formula; space group; case; method; remark; result
tetragonal AlCo2U2; P4/mbm, tetragonal; -; GAM; -; mean density of states in a window of roughly ±0.2 eV centred on EF 2.079 states/eV per atom
tetragonal RhIr2; I4/mmm, tetragonal; (0 0 1)-oriented surface, 11.4 Å thick layer; r²SCAN; -; mean density of states in a window of roughly ±0.2 eV centred on EF 1.129 states/eV per atom
NiCuSb2; P-3m1; (11-20) surface, 4.0 Å film; GGA-PBEsol; -; mean density of states in a window of roughly ±0.2 eV centred on EF 0.473 states/eV per atom
tetragonal CuTi2H2; I4/mmm, tetragonal; (1 0 0)-oriented surface, 4.7 Å thick layer; HSEsol; -; mean density of states in a window of roughly ±0.2 eV centred on EF 0.490 states/eV per atom
hexagonal Mg3Ca; P63/mmc, hexagonal; (0001)-oriented surface, 10.6 Å thick layer; DFT-LDA; doubtful; mean density of states in a window of roughly ±0.2 eV centred on EF 0.705 states/eV per atom
VTaCSe2; P3m1; -; MS-PBEl; -; mean density of states in a window of roughly ±0.2 eV centred on EF 0.216 states/eV per atom
tetragonal ordered Mg0.5Zn0.5La; P4/mmm, tetragonal; -; vdW-DF-cx; -; "mean density of states in a window of roughly ±0.2 eV centred on EF 0.891 states/eV per atom; mean Fermi speed 3.265 10⁵ m/s"
In3RhCa3Ge2; -; slab model of the (10-10) surface, ≈13-Å-thick layer with the outermost Ca substituted by Y, indices in the ordered crystal's lattice basis; HSE; -; mean density of states in a window of roughly ±0.2 eV centred on EF 0.444 states/eV per atom
tetragonal Co2CaBP; I4mm, tetragonal; (1 0 0)-oriented surface, 5.4 Å thick layer; GGA-PBEsol; -; mean density of states in a window of roughly ±0.2 eV centred on EF 0.596 states/eV per atom
tetragonal Cu4Pt; I4/mmm, tetragonal; (1 1 0)-oriented surface, 7.7 Å thick layer; r2SCAN+SOC; -; mean density of states in a window of roughly ±0.2 eV centred on EF 0.378 states/eV per atom
tetragonal CuMoTi; P4/nmm, tetragonal; (1 0 0)-oriented surface, 7.8 Å thick layer; GGA-PBEsol; -; mean density of states in a window of roughly ±0.2 eV centred on EF 0.976 states/eV per atom
tetragonal CoMnSe2; P-4m2, tetragonal; two-dimensional crystal, 2-layer; r2SCAN+rVV10; -; "mean density of states in a window of roughly ±0.2 eV centred on EF 0.621 states/eV per atom; spin polarisation in the vicinity of the Fermi level 26.45 %; highest spin moment of any atom 3.734 μB"